Computed values

SnPt₆Ba₂Si in C2/m / r2SCAN meta-GGA / Sn 5p orbital occupancy per atom: 2.9 / Sn 5p-band center vs. E_F (occupied states): -3.59 eV / Si 3p orbital occupancy per atom: 2.9 / Si 3p-band center vs. E_F (occupied states): -4.23 eV
Pa6NpN12 in R-3 / r2SCAN meta-GGA / Pa 6d orbital occupancy per atom: 1.9 / normalized first moment of the occupied Pa 6d projected density of states about the VBM: -3.10 eV / Pa 5f orbital occupancy per atom: 1.5 / normalized first moment of the occupied Pa 5f projected density of states about the VBM: -1.56 eV / Np 6d orbital occupancy per atom: 1.8 / normalized first moment of the occupied Np 6d projected density of states about the VBM: -3.14 eV
GaAlP2 in I-42d / r2SCAN meta-GGA / Ga 4s orbital occupancy per atom: 1.0 / normalized first moment of the occupied Ga 4s projected density of states about the VBM: -6.98 eV / Ga 4p orbital occupancy per atom: 1.9 / Al 3p orbital occupancy per atom: 1.7 / P 3p orbital occupancy per atom: 3.9 / normalized first moment of the occupied P 3p projected density of states about the VBM: -2.72 eV
MgBa₂H₆ in P3̄m1 / r2SCAN meta-GGA / Ba 5p orbital occupancy per atom: 6.0 / normalized first moment of the occupied Ba 5p projected density of states about the VBM: -11.89 eV / H 1s orbital occupancy per atom: 1.6 / normalized first moment of the occupied H 1s projected density of states about the VBM: -1.64 eV
Ga₃Cu₂La₂ in C2/m / r2SCAN meta-GGA / La 5d orbital occupancy per atom: 2.3 / La 5d-band center vs. E_F (occupied states): -2.05 eV / La 4f orbital occupancy per atom: 0.2 / La 4f-band center vs. E_F (occupied states): -1.53 eV / Cu 3d orbital occupancy per atom: 9.7 / Cu 3d-band center vs. E_F (occupied states): -3.11 eV
Ga₂MgBa₂ in C2/m / r2SCAN meta-GGA / Ba 5p orbital occupancy per atom: 6.0 / Ba 5p-band center vs. E_F (occupied states): -14.07 eV / Ga 4s orbital occupancy per atom: 1.5 / Ga 4s-band center vs. E_F (occupied states): -5.90 eV / Ga 4p orbital occupancy per atom: 3.1 / Ga 4p-band center vs. E_F (occupied states): -1.46 eV
Bi₂Si₂O₇ in C2/m / r2SCAN meta-GGA / O 2p orbital occupancy per atom: 5.1 / normalized first moment of the occupied O 2p projected density of states about the VBM: -3.46 eV
InSc₃S in Pnma / r2SCAN meta-GGA / S 3p orbital occupancy per atom: 4.7 / S 3p-band center vs. E_F (occupied states): -5.52 eV
UNiBaS₃ in Cmcm / r2SCAN meta-GGA / Ba 5p orbital occupancy per atom: 6.0 / normalized first moment of the occupied Ba 5p projected density of states about the VBM: -13.90 eV / Ni 3d orbital occupancy per atom: 8.9 / normalized first moment of the occupied Ni 3d projected density of states about the VBM: -1.53 eV / U 6d orbital occupancy per atom: 2.6 / U 5f orbital occupancy per atom: 3.0
FeMn₂N₂ in I4/mmm / r2SCAN meta-GGA / Mn 3d orbital occupancy per atom: 5.3 / Mn 3d-band center vs. E_F (occupied states): -3.72 eV / Fe 3d orbital occupancy per atom: 6.5 / Fe 3d-band center vs. E_F (occupied states): -3.24 eV / N 2p orbital occupancy per atom: 4.4 / N 2p-band center vs. E_F (occupied states): -5.63 eV
Ag₄SiS₄ in C2 / r2SCAN meta-GGA / Ag 4d orbital occupancy per atom: 9.8 / normalized first moment of the occupied Ag 4d projected density of states about the VBM: -3.59 eV / Si 3p orbital occupancy per atom: 2.2 / S 3p orbital occupancy per atom: 4.8 / normalized first moment of the occupied S 3p projected density of states about the VBM: -3.24 eV
Ir₁₂TiHf₃ in P4/mmm / r2SCAN meta-GGA / Hf 5d orbital occupancy per atom: 3.1 / Hf 5d-band center vs. E_F (occupied states): -3.33 eV / Ti 3d orbital occupancy per atom: 2.8 / Ti 3d-band center vs. E_F (occupied states): -2.52 eV / Ir 5d orbital occupancy per atom: 7.9 / Ir 5d-band center vs. E_F (occupied states): -3.11 eV